harmonic transition-state theory on RPBE//rev-vdW-DF2 gives the reaction Ru(acac)3* → Ru(acac)2* + acac* on Ru(0001) precovered with 1.3 acac per nm² (1.59 nm² cell, acac: acetylacetonate) (remark: the barrier may be too high, as the path starts above the reactants' lowest state; DFT didn't follow the whole path; may be too fast, as any rise to the separated fragments isn't counted; the reactant is unbound in this method, so this means little) a log10 of the forward rate constant in s⁻¹ at 200 °C of 5.0, a log10 of the forward rate constant in s⁻¹ at 300 °C of 6.5 and a log10 of the forward rate constant in s⁻¹ at 400 °C of 7.5.

harmonic transition-state theory on optB88-vdW//rev-vdW-DF2 gives the bond-breaking step MoO$_{2}$Cl$_{2}$* → MoO$_{2}$Cl* + Cl* on chlorine-precovered molybdenum (110), 8.0 Cl nm⁻² (1.12 nm² cell) (remark: the same calculation in rev-vdW-DF2 missed its lab check on clean surfaces' barriers; the layer rearranges into a higher form than its reference, and a lower one may exist; may be too fast, as any rise to the separated fragments isn't counted) a log10 of the forward rate constant in s⁻¹ at 200 °C of 7.9, a log10 of the forward rate constant in s⁻¹ at 300 °C of 8.7, a log10 of the forward rate constant in s⁻¹ at 400 °C of 9.3 and a base-10 logarithm of the reaction probability per incident gas molecule at 300 °C, if not blocked by the layer of 0.0.